Calculated properties

GeNb3N4 (space group P-3m1); DFT (r2SCAN); B0: 239 GPa
Al16In15Sb31SeTc (space group Cm); r2SCAN+rVV10; D_calc: 5.03 g/cm³; energy relative to competing phases: 64 meV/atom; cohesion energy: 3.24 eV per atom; DOS at the Fermi level: 0.00 per eV per atom
CNb3Si3W2 (space group P6_3/mcm), (21-30) surface; r2SCAN+rVV10; E_surf: 2.70 J m-2
CuSb (space group P6_3/mmc); DFT (r2SCAN); heat of formation: 0.04 eV per atom
AlMg2NaO4 (space group Pmn2_1); hybrid DFT (HSE06); calculated minimum direct energy gap: 5.45 eV; D_calc: 2.81 g/cm³; energy relative to competing phases: 59 meV/atom
Mn6Fe12Si18H (space group Pm), no spin; DFT (r2SCAN); D_calc: 6.71 g/cm³; cohesion energy: 4.56 eV per atom; DOS at the Fermi level: 0.529 per eV per atom
NiGaSn (space group P4/nmm), (101) surface, no spin; DFT (r2SCAN); E_surf: 0.80 J m-2
Co8Hf2NbSc (space group R3m), Va_{Sc}⁰; DFT (r2SCAN); change in net spin moment caused by a single vacancy: -0.70 μB